Simulation summary

We ran HLE16 on GaB2P2Sb (P3m1) and found that its theoretical band gap Eg is 0.61 eV.
When WPd12 (Im-3) is calculated with PET-MAD-S 1.6 (machine-learned potential), the Voigt–Reuss–Hill shear modulus is 59.36 GPa, the Young's modulus (Voigt–Reuss–Hill average) is 159.3 GPa, the second-order elastic constant C11 is 260.6 GPa, the second-order elastic constant C12 is 122.0 GPa, the second-order elastic constant C44 is 53.52 GPa and the Poisson's ratio (Hill) is 0.342.
We ran DFT-r2SCAN on a neutral O vacancy (site 3 of 8) in Ti3SiO8 (Cm) (36-atom cell) and found that its mean radial displacement of the defect's first coordination shell (positive outward) is 0.279 Å and its largest displacement of a host atom is 0.289 Å.
When a (001)-oriented YSeO3F surface (P21/c) (7.0 Å film) is calculated with DFT (LDA), the ionization potential (IP) is 6.87 eV.
When Ba2SiTeS3 (Cc) is calculated with DFT-r2SCAN, the enthalpy of formation is -1.71 eV/atom.
When the neutral point defect Pb_i in Pb7S3Se4 (Cm) (42-atom cell, from the pure elements) is calculated with DFT-r2SCAN, the E_form is 2.78 eV.
When the neutral point defect V_Al (site 5 of 7) in CoAl3 (P-1) (32-atom cell, Co-rich) is calculated with r2SCAN+rVV10, the E_form is 1.23 eV.
We ran HISS on a (100)-oriented Nb4W5 surface (I4/mmm) (4.8 Å film) and found that its WF is 3.75 eV.
When the point defect Sn_Al (site 1 of 5) in InAl5P4Sb2 (P3m1) (1 in 15) is calculated with DFT-HSE06, the D(E) averaged from about 0.4 eV below to about 0.4 eV above EF is 0.082 states/eV per atom.
We ran DFT-r2SCAN on a (10-11)-oriented Pt7Ag6 surface (R-3m) (13.5 Å film) and found that its avg. NN distance rNN is 2.698 Å, its z_max − z_min of the slab's atomic positions is 12.69 Å and its minimum distance between any two atoms is 2.604 Å.
When Sc3Ir2Cu (Cmmm) is calculated with DFT-r2SCAN, the unit-cell edge length a is 4.595 Å, the b lattice parameter is 13.81 Å and the c-axis lattice parameter is 3.158 Å.
We ran DD-r2SCANH on the neutral point defect Tl_i in TlMnAlF6 (P312) (27-atom cell) and found that its theoretical largest eigenvalue gap in the neighborhood of the Fermi level is 5.197 eV, its theoretical HOMO-LUMO gap is 0.000 eV, its cell spin magnetic moment is 16 μ_B and its maximum local spin moment is 4.690 μ_B.
When Tl2S2Te (Cmc21) is calculated with PET-MAD-S 1.6 (machine-learned potential), the V/N is 29.4 Å^3/atom.
When a (11-20)-oriented Co3NiCu2 surface (P-6m2) (6.2 Å film) is calculated with DFT-PBEsol, the D(E) averaged from about 0.2 eV below to about 0.2 eV above EF is 1.037 states/eV per atom, the DOS spin polarization near EF is -66.26 % and the maximum local spin moment is 1.918 μ_B.
When a (001)-oriented Ca2NF surface (Fd-3m) (12.3 Å film) is calculated with DFT (LDA), the ionization potential (IP) is 3.26 eV.
When a (10-11)-oriented Sc4S surface (R-3m) (8.8 Å film) is calculated with DFT-PBEsol (remark: doubtful: the cells may differ in a second way, such as a distortion that only some of them made, so their differences needn't come from the stated change), the surface formation energy is 1.01 J/m^2.
When a (001)-oriented slab of La2Ni3Si2 (about 12 Å thick (on the ordered crystal's own axes)) is calculated with EV93, the WF is 3.18 eV.
When a (100)-oriented ScPt2Si2 surface (P4/nmm) (5.8 Å film) is calculated with DFT-r2SCAN, the surface formation energy is 1.64 J/m^2.
When CsScGeBr6 (P312) is calculated with PET-OMat-S (machine-learned potential), the enthalpy of formation is -1.55 eV/atom.
We ran SevenNet-0 (machine-learned potential) on PtAg3HgCu3 (Pmmm) and found that its Debye temperature (elastic) is 194.1 K.
We ran HSEsol on a (100)-oriented YScGa surface (P4/nmm) (6.4 Å film) and found that its WF is 3.15 eV.
We ran vdW-DF-cx on the neutral point defect V_Al (site 3 of 3) in La2CoAl8 (P4/mmm) (33-atom cell, from the pure elements) (remark: doubtful: it includes the strain energy of another functional's geometry) and found that its E_form is 1.99 eV.
We ran DFT-PBEsol on the neutral point defect V_In in ordered In0.5Ga0.5AlS3 (C2/c) (40-atom cell, from the pure elements) and found that its E_form is 3.98 eV.
We ran PET-OMat-S (machine-learned potential) on ordered In0.4Ga0.6As0.6Sb0.4 (Cm) and found that its Debye temperature (elastic) is 246.1 K.
When ordered Al0.625In0.375Se (Cm) is calculated with r2SCAN+D3(BJ), the V/N is 26.5 Å^3/atom.
We ran DFT-PBEsol on YSc6N7 (Immm) and found that its D(E) averaged from about 0.4 eV below to about 0.4 eV above EF is 0.044 states/eV per atom.
We ran HSE12s on Ti5InBi2 (C2/c) and found that its D(E) averaged from about 0.4 eV below to about 0.4 eV above EF is 0.613 states/eV per atom.
When V4Ru4Ni5 (I4/m) is calculated with mBEEF, the D(E) averaged from about 0.4 eV below to about 0.4 eV above EF is 0.893 states/eV per atom.
When Co2Pt4AuCu (P4mm) is calculated with DFT-PBEsol, the unit-cell edge length a is 2.716 Å and the c-axis lattice parameter is 14.97 Å.
When the point defect Se_O in Y2BiO2 (I4/mmm) (1 in 10) is calculated with DFT (LDA), the D(E) averaged from about 0.4 eV below to about 0.4 eV above EF is 0.136 states/eV per atom.
When ordered Sr0.5Ca0.5InAlTe2Se2 (P2) is calculated with DFT-PBEsol, the electron effective mass m* is 0.21 m0.
When Zr2MgTi5Ru4 (I4/mmm) (middle pair) is calculated with r2SCAN+SOC, the D(E) averaged from about 0.4 eV below to about 0.4 eV above EF is 0.669 states/eV per atom.